compound	space group	case	method	remark	result
gallium zinc oxide (amorphous, 1 Ga per 2 Zn)	-	O atom (bonded to 1 Ga and 2 Zn at 1.83 to 1.94 Å), defect-free, quenched sample 6	HSE06 on r2SCAN geometries	such values missed their lab check; a learned potential made the glass	oxygen-17 quadrupolar coupling C_Q 4.66 MHz
transition state of the gas-phase oxygen transfer Ir(EtCp)(CO) + N2O → IrO(EtCp)(CO) + N2	-	singlet path, step 2 of 2	ωB97X-D3(BJ)	-	magnitude of the imaginary vibrational frequency 329 cm-1; bond length d_Ir–N of the additional bond between the two reacting species 1.97 Å; Mayer bond index of the additional Ir–N bond joining the two reactants 0.61; Hirshfeld charge of the first reactant fragment 0.48 e
monoclinic HfO2	P21/c	Nb on Hf's site next to Sr on Hf's site, charge -2, spin 1/2, about C1 symmetry, nucleus: Nb with 7 O at 1.93 to 2.32 Å, part of the defect and with the most spin	PBEsol on HSE06 geometries	not checked against measurements	eQV_zz/h of the ⁹³Nb nucleus -95.9 MHz
SiF3 adsorbed on Si-terminated NbSi2(10-12) precovered with 5.2 Cl per nm²	-	1.53 nm² cell	RPBE//rev-vdW-DF2	the same calculation in rev-vdW-DF2 missed its lab check on clean surfaces	ΔE_form with HF, SiH4 and H2 gases as the energy reference -3.50 eV; adsorption energy relative to that on the clean surface (positive = destabilized) 0.08 eV
clean Y2O3(111) surface of the bixbyite phase	-	reaction YCl3* + pyridine(g) → YCl3(py)* (py = pyridine) at a top Y atom (originally bonded to 5 O), 1.94 nm² cell	HSE06-D3(BJ)//r2SCAN+rVV10	not checked against measurements; a state may be metastable	ΔE of ligand uptake -0.42 eV
hafnium zirconate (HfZrO4)	Pc	Y–H defect pair (Y_Hf–H_i), polar orthorhombic phase, Hf and Zr in alternate (001) planes, charge -1, spin 1/2, about C1 symmetry, nucleus: O with 1 H at 1.02 Å, 1 Hf at 2.11 Å, 1 Zr at 2.24 Å and 1 Y at 2.38 Å, 3.44 Å from the atom with the most spin	DD-PBE0 on HSE06 geometries	this charge is never the stable one	¹⁷O isotropic hyperfine coupling constant -85.9 MHz; ¹⁷O dipolar hyperfine coupling T (A∥ = a_iso + 2T) -11.4 MHz; eQV_zz/h at the ¹⁷O nucleus -6.20 MHz; spin density integrated over the atom's Voronoi cell 0.071 electrons
intermediate 2 of the WO2(OH)-OWO2OH + HF2⁻ reaction in water (W–O scission, cluster model of WO3)	-	4 further explicit waters, etchant at 1 mol/L, a path on which the metal first binds the new group; at this point: with the bond whole and a new group other than water on the metal	B3LYP-D4/C-PCM	-	W-O bond distance (bond to the leaving group) 1.899 Å
protonolysis channel of the gas-phase Ta(CH3)3Cl2 + CH3C(O)OH reaction leading to Ta(CH3C(O)O)(CH3)3Cl + HCl	-	-	ωB97X-D3(BJ)	-	reacting Ta-Cl bond length in reactant 1 2.33 Å; BO_Mayer(Ta–Cl) of the reacting bond in reactant 1 1.11; first reactant's Hirshfeld charge on tantalum 0.68 e; H–O interatomic distance for the bond undergoing reaction in the second reactant 0.97 Å; H–O Mayer bond order in the second reactant (reacting bond) 0.95
Cl-doped InAs (F-43m, 5.6×10²⁰ cm⁻³, 3.12% of As sites substituted)	-	periodic array of neutral dopants, at the undoped r2SCAN+rVV10 lattice, site symmetry mm2, no spin-orbit coupling	HSE06 on r2SCAN geometries	not checked against measurements; the host is distorted throughout the cell; one dopant per cell can't show mixed charge states	ratio of free-carrier concentration in the host bands to dopant concentration 0.00
gas-phase dissociative electron attachment e⁻ + NbF4(OiPr) → NbF4⁻ + OiPr	-	-	PBE0-D3(BJ)//ωB97X-D3(BJ)	not checked against measurements	thermodynamic threshold energy at 0 K 2.53 eV
elemental silicon (Si)	Fd-3m	interstitial beryllium atom at a 90° Shockley partial dislocation, Burgers vector 1/6⟨112⟩, line along ⟨110⟩, glide plane (111), core structure: glide set, with the single-period reconstruction, one defect per 15.4 Å of line	r2SCAN	this method missed its lab check; the clean core has a lower form, which was corrected for	binding energy to the dislocation (positive = attractive) at a Fermi level 0.08 eV above the VBM 0.67 eV; binding energy to the dislocation (positive = attractive) at a Fermi level 0.59 eV above the VBM 1.18 eV
aqueous [Ag(C2H3O2)2]⁻	-	linear, singlet, ligand bound by 2 carboxyl O; ligand, in any protonation state: acetate	B3LYP-D4/C-PCM with no outer waters	-	Ag–O coordination distance for the bound carboxyl group 2.129 Å
Si-Si bond of the SiGe cluster model Si(OH)3-Si(SiH3)2GeH3 undergoing oxidation by HO2⁻ in aqueous solution	-	3 further explicit waters, etchant at 1 mol/L, multistep oxidation	ωB97M-V/C-PCM//B3LYP-D4	this method missed its lab check	activation free energy at 25 °C (largest rise from the reactants or any earlier minimum) 36.2 kJ/mol; log₁₀(k_TST/s⁻¹) per bond (25 °C, [etchant] = 1 M) 6.5
β-trisilicon tetranitride	-	C–Ti defect pair (C_Si–Ti_Si), charge +1, spin 1/2, about C1 symmetry, nucleus: Ti with 4 N at 1.85 to 1.97 Å, part of the defect, 3.33 Å from the atom with the most spin	r2SCAN on HSE06 geometries	transition-metal guests' couplings missed their lab check; in a test radical the isotropic part was over 25% off the all-electron value	isotropic HFCC of titanium-47 0.76 MHz; A_dip(⁴⁷Ti) (A∥ = A_iso + 2A_dip) 0.12 MHz
a single Au adatom at an A step (with a square microfacet) of Mg(0001)	-	-	transition-state theory on PBEsol with r2SCAN+rVV10's prefactor	the same calculation in r2SCAN+rVV10 missed its lab check on barriers; the adatom is metastable, as it's lower once it enters or rearranges the surface	hop frequency per pathway along the bottom of the step at 25 °C 1000 s⁻¹; hop frequency per pathway along the bottom of the step at 100 °C 77000 s⁻¹; hop frequency per pathway along the bottom of the step at 250 °C 1.1e+07 s⁻¹; hop frequency per pathway along the bottom of the step at 400 °C 1.6e+08 s⁻¹
bare Mo(110)	-	band of the symmetric Mo-Si stretch of SiH bonded to three Mo (one mode per cell) at the reacting site after the step SiH4 → SiH3* + H*, 1.1 nm² cell	r2SCAN+rVV10	not checked against measurements; the product may have lower forms	integrated IR absorption intensity per cell, polarised along the surface normal 2.5 km/mol